Task: estimate the DFT-HSE06 result for the Si_Zr-Si_Zr complex in baddeleyite (ZrO2) (charge +1, spin 1/2, about C1 symmetry, nucleus: Zr with 7 O at 2.04 to 2.37 Å, 2.16 Å from the atom with the most spin) (remark: the isotropic part is numerically unsure by about 3 MHz; the isotropic part lacks core polarization).
Answer: smallest-magnitude principal value of the ⁹¹Zr hyperfine tensor 8.13 MHz, ⁹¹Zr hyperfine interaction tensor eigenvalue of second-largest magnitude 8.94 MHz and zirconium-91 principal hyperfine coupling (largest in magnitude) 9.74 MHz